DFT results

* CsCl-type PuSe, v_Se^{×} center, 32-atom cell, Se-rich: PET-OMat-S (machine-learned potential) E_form 3.59 eV
* TiPtPd (Pnma), neutral Pt vacancy, 24-atom cell, from the pure elements: hybrid DFT (HSE06) (remark: doubtful: it includes the strain energy of another functional's geometry) E_form 2.97 eV
* intermetallic Sr2Ag4ZnSn3 (P-4m2, No. 115), v_Ag^{×} center (site 2 of 3), 30-atom cell, from the pure elements: PET-OMat-S (machine-learned potential) E_form 0.72 eV
* intermetallic Ca4RhPd3 (P4/mmm, No. 123), v_Pd^{×} center (site 2 of 3), 32-atom cell, from the pure elements: hybrid DFT (HSE06) (remark: doubtful: it includes the strain energy of another functional's geometry) E_form 1.26 eV
* Mo2S2SeTe (P-6m2, No. 187), Te_S^{×} center (site 1 of 2), 36-atom cell, from the pure elements: r2SCAN+rVV10 E_form 1.07 eV
* lithium strontium ruthenium oxide LiSr2RuO6 (Fm-3m, No. 225), Li_Ru^{×} center, 40-atom cell, from the pure elements: DFT-PBEsol E_form 7.51 eV
* intermetallic La2Au7Al3 (P2/m, No. 10), v_Au^{×} center (site 5 of 5), 24-atom cell, from the pure elements: mBEEF (remark: doubtful: it includes the strain energy of another functional's geometry) E_form 1.41 eV
* Mg2HgZn2Te5 (Imm2), neutral Te vacancy (next to 2 Hg and 2 Zn), 30-atom cell, from the pure elements: N12 (remark: doubtful: it includes the strain energy of another functional's geometry) E_form 1.51 eV
* Ti3NbGe5Si3 (P2, No. 3), v_Ge^{×} center (next to 8 Ge, 2 Nb, 1 Si and 3 Ti), 36-atom cell, from the pure elements: DFT-PBEsol E_form 2.03 eV
* titanium tantalum aluminum carbide Ti6TaAlC4 (P-6m2, No. 187), Ti_Ta^{×} center, 48-atom cell, from the pure elements: r2SCAN+D3(BJ)-ATM E_form -0.11 eV
* Hf3Ti2C2N3 (R-3m), neutral Ti-on-Hf antisite (next to 6 N), 40-atom cell, from the pure elements: PET-MAD-S 1.6 (machine-learned potential) E_form -0.07 eV
* intermetallic Y2ZrPd9 (P4/mmm, No. 123), H_i^{×} center, 24-atom cell, from the pure elements: PET-OMAD-S (machine-learned potential) E_form -0.37 eV